## HgCdCl4 (P-4m2)
PBE+D3(BJ) results
remark: doubtful
directional harmonic mean hole mass ⟨1/m_h*⟩⁻¹: 0.946 m_e